First-principles data

With the Boltzmann equation for a metal (r²SCAN, scaled by Ziman's formula, with PBEsol's spin-orbit correction), we obtain for trigonal Hf2YN3 (P-3m1, trigonal) an electrical resistivity due to phonon scattering at 77 K in the Ziman approximation, using r2SCAN with any correction for spin-orbit interaction of 1.61 μΩ cm.
With DFT (r2SCAN), we obtain for the (110) surface of Ga2Al4O8(O2) (Pnnm) a γ_surf of 1.1 J m⁻².
With r²SCAN, with independent particles, we obtain for BaCd4Ge2 (Cmmm) an extinction coefficient k of the film at 193 nm of 1.68 and an index of refraction of the film at 193 nm of 0.52.
With hybrid DFT (HSE06), we obtain for ilmenite-type ZnGeO3 (temperature: 300) a component of the lattice thermal conductivity tensor along c at 300 K (DFT-HSE06, BTE) of 6.43 W m-1 K-1.
With DFT (r2SCAN), we obtain for HoMn2Ge2 (I4/mmm) a smallest principal plasma frequency of 1.58 eV, a largest plasma energy ħω_p along any direction of 2.02 eV, a plasma frequency ω_p along a of 1.58 eV, a plasma frequency along the b axis of 1.58 eV, a c-axis plasma frequency of 2.02 eV and a Fermi velocity (RMS average) of 1.93 10⁵ m/s.
Calculations on double perovskite MnMgLa2O6 with r²SCAN+U yield a compression modulus of 157 GPa.
With DFT (r2SCAN), we obtain for Nd2O2Se (P-3m1) a heat of formation of -3.3 eV per atom.
Calculations on orthorhombic MnNiCuO4 (Imma, orthorhombic) with hybrid DFT (HSE06) yield a maximum phonon frequency ω_max at Γ (HSE06, no NAC) of 705 cm-1, an IR intensity of the strongest mode (HSE06) of 1738 km/mol per formula unit, a summed intensity of all IR-active modes per unit volume with the HSE06 hybrid functional of 69.05 km/mol per Å³, a relative contribution of the most intense peak to the total infrared intensity at the HSE06 level of 35 % and a strongest IR-active phonon frequency from the HSE06 hybrid functional of 411 cm-1.
Calculations on a (110) slab of monoclinic In2Cu2TeS3 (C2, monoclinic) with r²SCAN+rVV10 yield a γ_surf of 0.6 J m⁻².
With DD-RSH-CAM, we obtain for orthorhombic Mg7SiN6 (Ibam, orthorhombic) a computed minimum direct energy gap less the fundamental gap with the dielectric-dependent range-separated hybrid DD-RSH-CAM of 0.18 eV.
With DFT (r2SCAN), we obtain for monoclinic IrY6S5 (C2/m, monoclinic) an atomic volume of 22 Å³/atom.
With Boltzmann equation in r²SCAN, we obtain for orthorhombic AlSiCN (Pmn21, orthorhombic) (temperature: 300) an average lattice thermal conductivity at 300 K (r2SCAN) of 255.32 W m-1 K-1, a r2SCAN BTE phonon thermal conductivity κ_ph in the direction of poorest heat conduction at 300 K of 234.25 W m-1 K-1, a ratio of maximum to minimum directional lattice thermal conductivity at 300 K from the Boltzmann transport equation with the r2SCAN functional of 1.26, a mean fractional phonon linewidth at T = 300 K from r²SCAN Boltzmann transport calculations of 0.18 % and an off-diagonal fraction κ_OD/κ_L at 300 K (BTE, r2SCAN) of 0.04 %.
With hybrid DFT (HSE06), we obtain for BeGeAsP (Cc) a computed direct band gap of 1.71 eV, a computed band gap in the presence of spin-orbit coupling of 1.31 eV, a density ρ of 4.21 g/cm^3 and a decomposition energy ΔE_d (compound minus competing phases) of 4 meV per atom.
Calculations on cubic Mo7Nb9 (Pm-3m, cubic) with DFT (r2SCAN) yield a λ_ep⟨(ħω)²⟩ in r²SCAN, including any correction for spin–orbit coupling of 156 meV² and an ω_log (r2SCAN, with any SOC correction) of 19.8 meV.
Calculations on orthorhombic GaZn2SrNaSi (Fmmm, orthorhombic) with r²SCAN+rVV10 yield an atomic volume of 23 Å³/atom.
With hybrid DFT (HSE06), we obtain for NaCl-type BaS a computed direct band gap of 3.25 eV. Measurements on BaS (Fm-3m) find a smallest direct gap of 3.94 eV (NaCl type, single crystal, 2 K, direct gap at X point).